Calculated properties

* boundary diffusion of S in hcp Ru along the (10-12)[1-210] symmetric tilt boundary: RPBE (remark: the same calculation in r2SCAN missed its lab check) Q along [1-210] (formation + migration) 1.48 eV, Q along [10-1-1] (formation + migration) 3.07 eV, activation energy in the easiest direction minus the bulk value -1.29 eV, lowest grain-boundary diffusion activation energy relative to bulk, including the segregation energy -2.60 eV
* non-crystalline Ga-Zn oxide of metal composition Ga:Zn = 5:1, Ga atom (bonded to 5 O; 2.77 Å from the defect) at an O vacancy (charge 0; the missing O was bonded to 3 Ga; nearest metals Ga at 1.5 Å, Ga at 1.6 Å, Ga at 2.8 Å, Ga at 3.1 Å and Ga at 3.7 Å): r²SCAN (remark: such values missed their lab check; a learned potential made the glass) gallium-71 quadrupolar coupling C_Q -32.1 MHz, η_Q 0.84
* (100)-oriented germanium (2×1 surface, 1 OH + 1 H on each dimer, all OH on one side of the dimer row), etch step (*Ge)2(*GeH)Ge(OH) + HBr(g) → (*Ge)2(*GeH)GeBr + H2O(g) (HBr replacing OH), at the Ge initially bonded to O at 1.80 Å and to Ge at 2.44, 2.45 and 2.52 Å, breaking its 1.80 Å bond, 1.28 nm² cell: transition-state theory on HSE06-D3(BJ)//r2SCAN+rVV10 with a ωB97M-V cluster correction (remark: r2SCAN+rVV10 missed its lab check on barriers; a higher saddle may lie on the way; a proton is already shared or passed in the adsorbed state; the saddle covers only a later part of the step) log10 of the rate constant in s⁻¹ for reaction from the adsorbed state at 25 °C 8.2, log10 of the rate constant in s⁻¹ for reaction from the adsorbed state at 250 °C 10.2, log10 of the rate constant in s⁻¹ for reaction from the adsorbed state at 600 °C 11.3
* hydroxylated monoclinic ZrO2(001) (bridging OH density 7.5 nm⁻²), band of the bend of OH bonded to two Zr (the higher in wavenumber of 2 such; 3 modes per cell) at the reacting site after the step O-H* + SiMe3(NMe2) → O-SiMe3* + HNMe2, in-plane cell area of 1.1 nm²: r2SCAN+rVV10 (remark: not checked against measurements; the product may have lower forms) IR band intensity per simulation cell (electric field along the surface normal) 4.0 km/mol
* single Mg atom on unsupported 1H-phase MoSe2 monolayer with a Mo vacancy and three of the Se atoms bonded to it also missing, cut from the upper face, at the transition state for crossing the sheet: r2SCAN+rVV10 height relative to the layer mid-plane (negative below) -0.34 Å, net Bader charge of Mg 1.59 e, Mg magnetic moment (Hirshfeld) 0.00 Bohr magnetons, total spin moment M_tot 0.0 Bohr magnetons, shortest Mg–Se interatomic distance 2.45 Å, deformation energy of the sheet 1.06 eV
* α-cristobalite SiO2(101) with 2.4 OSiMe3 and 2.4 OH per nm², N atom (in a molecule with no bond to the surface; bonded to 2 C and Zr; one of 4 alike) of intact adsorbed Zr(NMe2)4, coverage 0.61 per nm²: r2SCAN ΔSCF on r2SCAN+rVV10 geometries (remark: its lab check passed, but had no case like this; one of several forms of this termination) N 1s BE (vs. E_vac of the adsorbate-free surface, one-point calibration to experiment) 402.03 eV
* the gas-phase protolysis SiH(N(CH3)2)(OCH3)2 + CH3OH → Si(N(CH3)2)(OCH3)3 + H2: r2SCAN-D4//ωB97X-D3(BJ) enthalpy change of the reaction at 298 K -115.9 kJ/mol
* polar orthorhombic (Pca21) HfO2 with Sc on 3.12% of the cation sites and P on 3.12% of the cation sites, stress-free, one SQS (Hf30ScPO64), homogeneous switching, polar layers become spacers and spacers become polar: r²SCAN (remark: not checked against measurements; another path to the same state is lower) switching barrier E_b 57.2 meV per formula unit
* perovskite BaTiO3 with 1 Sr for Ba and 1 Zr for Ti in 8 formula units, one quasi-random cell, stress-free, space group R3m, pseudocubic axes a ≤ b ≤ c: PBEsol (remark: the same calculation in r2SCAN+rVV10 missed its lab check; the cell is polar, so this may be a frozen ferroelectric's response) a-axis soft-mode frequency 148 cm^-1, soft-mode frequency along the b axis 148 cm^-1, polar soft-mode frequency ω_SM along c 148 cm^-1, ratio of the soft-mode dielectric strength to the ionic permittivity along a 0.13, soft-mode share of the b-axis lattice permittivity 0.13, fractional soft-mode contribution to ε_ion along c 0.13
* surface-bound Al(CH2CHCH2)I on aluminum-terminated NiAl(100): RPBE//rev-vdW-DF2 (remark: the same calculation in rev-vdW-DF2 missed its lab check) formation energy referenced to solid Al and gas-phase CH4, HI and H2 1.19 eV
* an extra Ag atom in organosilicate glass (SiCOH) with one methyl group to each Si, charge +1, mean over cells: r2SCAN+rVV10 on r2SCAN geometries (remark: not checked against measurements; the glass is a bond-switching model; a lower path may be missing) overall barrier to travel 10 Å from the most stable position 0.73 eV
* amorphous In-Zn oxide (In:Zn = 2:1), O atom (bonded to 3 In and 1 Zn; 3.51 Å from the defect) (the higher in coupling of 2 such) at an O vacancy holding one H (charge -1; as H on metal; the missing O was bonded to 3 In; nearest metals In at 1.8 Å, In at 2.1 Å, In at 2.7 Å, In at 3.5 Å and In at 3.6 Å): HSE06 on r2SCAN geometries (remark: such values missed their lab check; a learned potential made the glass; it may ionize in a larger cell; metals trap two of the electrons, and in HSE06 such forms are almost never as stable as charge +1) ¹⁷O QCC (C_Q) 3.41 MHz
* monoclinic HfO2 (P21/c), C on O's site next to Sn on Hf's site, on the O site with 3 Hf neighbours at a mean 2.08 Å, net spin 1 μB at charge +3 and 0 μB at charge +2: HSE06 (remark: it has rearranged away from the named sites; one charge is never the lowest (negative U); the host also self-traps holes; such barriers missed their lab check, and real ones can be far lower) classical hole capture barrier at charge +2 from the configuration coordinate diagram 0.27 eV, ΔE_b for h⁺ capture (Marcus), initial charge state +2 0.14 eV
* ligand substitution reaction [Co(C3H4N2)(H2O)5]³⁺ + C3H4N2 → [Co(C3H4N2)2(H2O)4]³⁺ + H2O in water, ligand, in any protonation state: imidazole: ωB97M-V/SMD//B3LYP-D4 with no outer waters (remark: this method missed its lab check; the method's mean absolute error on like measurements is 9.3 log units; a species may have a lower form) base-10 logarithm of the binding constant K at 25 °C 10.4, standard reaction Gibbs energy at 25 °C -59.3 kJ/mol
* Hf0.5Zr0.5O2 + 12.5 at.% Sc (cation basis), orthorhombic Pbca, antipolar, with 3.12% of O sites empty to balance the dopant charge, lattice-matched to the polar phase's (001) plane under 0% biaxial strain, own minimum-energy orientation, cation disorder from a single Hf14Zr14Sc4O62 SQS: r2SCAN+rVV10 average Bader charge of Sc 2.12 e, average Bader charge of Hf 2.72 e, average Bader charge of Zr 2.68 e, average Bader charge of O -1.36 e
* monoclinic Ga2O3, S_O-V_O complex, O sites: CN = 3 to Ga, d_avg = 1.91 Å, and CN = 3 to Ga, d_avg = 1.91 Å, M = 0 μB (q = +2), 1 μB (q = +1), metastable at q = +2: r²SCAN (remark: one charge is never the lowest (negative U); one vibration describes it poorly; the host also self-traps holes; such values missed their lab check) FWHM at 0 K of the luminescence from hole capture by a centre of charge +1 0.45 eV
* corundum (Al2O3), La_Al-Cu_i complex, charge 0, spin 1/2, about C1 symmetry, nucleus: Al with 6 O at 1.77 to 2.11 Å, 4.08 Å from the atom with the most spin: DD-PBE0 on HSE06 geometries (remark: this charge is never the stable one) quadrupole coupling constant C_Q(²⁷Al) -15.6 MHz, Voronoi spin population of the atom 0.006 electrons
* SrF2(111), reaction SrBr2* → Sr vacancy + SrBr2(g) at a top Sr atom (originally bonded to 7 F), 1.29 nm² cell: RPBE//r2SCAN+rVV10 (remark: not checked against measurements; a state may be metastable) E_des(etch product) 4.41 eV
* Ta(110) (clean surface), surface Ta atom (bonded to H and 10 Ta, and to 2 C of the adsorbate; 0.1 Å above the adsorbate-free surface's top heavy atom; one of 2 alike) beside reacted GaEt3 (split into C2H5Ga (on Ta), C2H5 (on Ta), C2H4 (on Ta) and H (on Ta)), adsorbate coverage of 0.81 per nm²: PBEsol ΔSCF on r2SCAN+rVV10 geometries (remark: its lab check passed, but had no case like this; other products may be lower) Ta 4f7/2 core-level binding energy relative to E_F (calibrated against one experimental peak) 22.00 eV, ΔBE(Ta 4f7/2) vs. the substrate peak 0.43 eV
* clean TiN(100) surface, surface Ti atom (bonded to 5 N, and to F of the adsorbate; 0.1 Å below the adsorbate-free surface's top heavy atom; one of 2 alike) beside intact adsorbed SiF2, adsorbate coverage of 0.86 per nm²: r2SCAN+rVV10 minimum Ti–N bond length 2.02 Å, Ti-N bond length (max) 2.22 Å, bond length between surface Ti and adsorbate F 2.19 Å
* gaseous HfCp2F2, name: bis(cyclopentadienyl)difluorohafnium: binary-encounter-Bethe (BEB) theory on G0W0 levels//ωB97X-D3(BJ) (remark: not checked against measurements) Maxwellian EII rate coefficient at kT_e = 2 eV 8.4e-16 m³/s, Maxwellian EII rate coefficient at kT_e = 3 eV 6.2e-15 m³/s, Maxwellian EII rate coefficient at kT_e = 5 eV 3.8e-14 m³/s, Maxwellian EII rate coefficient at kT_e = 10 eV 2e-13 m³/s
* amorphous In-Ga-Zn oxide (In:Ga:Zn = 5:1:6), In atom (bonded to 6 O; 3.61 Å from the defect) at an O vacancy holding one H (charge -1; as H on metal; the missing O was bonded to 1 In and 2 Zn; nearest metals Zn at 1.9 Å, Zn at 2.0 Å, In at 2.4 Å, In at 2.7 Å and Zn at 2.8 Å): r²SCAN (remark: such values missed their lab check, which had only other elements; a learned potential made the glass; metals trap two of the electrons, and in HSE06 such forms are almost never as stable as charge +1) QCC C_Q for In-115 -85 MHz, η_Q 0.42
* monoclinic (P21/c) Hf0.75Zr0.25O2 with Si on 6.25% of the cation sites, stress-free, one quasi-random Hf23Zr7Si2O64 cell: PBEsol (remark: not checked against measurements) energy difference from the polar Pca2_1 phase, E − E(Pca2_1) -51.5 meV per formula unit
* clean GaN(10-10) surface, Cl atom (bonded to Si; Cl-Si 2.09 Å; one of 2 alike) of intact adsorbed Si2Cl6, adsorbate coverage of 1.01 per nm²: HSE06 ΔSCF on r2SCAN+rVV10 geometries (remark: its lab check passed, but had no case like this; partly dissociated, with a bond stretched by over 18%; at best metastable, as a reacted form is lower) Cl 2p3/2 BE (vs. E_vac of the adsorbate-free surface, one-point calibration to experiment) 204.56 eV